When Cs2Rb2PdTe2Cl2 (Cmmm) is calculated with DD-r2SCANH with spin-orbit coupling, the DD-r²SCANH direct–fundamental gap difference Eg,dir − Eg is 0.94 eV. Experiment gives Na (bcc, Im-3m) a work function of 2.75 eV. We ran r2SCAN on the (100) surface of Na (P42/mnm) and found that its E_vac − EF is 2.74 eV. When RbBaPtAu2 (Cmcm) is calculated with r2SCAN, the formation energy from the elements is -0.58 eV per atom. When Tl2CoTeO7 (Imma) is calculated with r2SCAN+U, the formation energy from the elements is -1.08 eV per atom. We ran LDA on Pd5Se4 (I4/m) and found that its formation energy from the elements is -0.25 eV per atom. When P on S's site in MgCdZn2S4 (P-4m2) is calculated with the study of a defect (r2SCAN, against HSE06's band edges, with one trapped carrier's self-interaction removed), the E_form (mid-gap Fermi level, growth conditions favoring the defect) is 0.97 eV. When 2H-AuAlO2 (P63/mmc) is calculated with r2SCAN, the atomic volume is 11.1 A^3/atom. When MgTi2N (P-3m1) is calculated with r2SCAN, the atomic volume is 14.6 A^3/atom. In experiments on Al2O3 (phase not stated), the density is 4 g/cm³ (fiber) and the cohesive energy is 6.386 eV per atom (heats of formation). When Al2O3 (R-3m) is calculated with r2SCAN+rVV10, the crystal density is 3.36 g/cm³, the formation energy with respect to competing phases is 246 meV per atom, the cohesive energy is 6.33 eV per atom and the DOS at EF is 0.11 per eV per atom. We ran G0W0 with spin-orbit coupling on Cd7(BO3)4 (P21/c) and found that its calculated Eg is 2.83 eV. When Cu2ZnSiSe4 (Pna21) is calculated with HSE06, the net magnetic moment μ is 0.00 μB/atom. When the (001) surface of Si17O6N14 (P21) is calculated with r2SCAN, the ionization energy is 5.55 eV.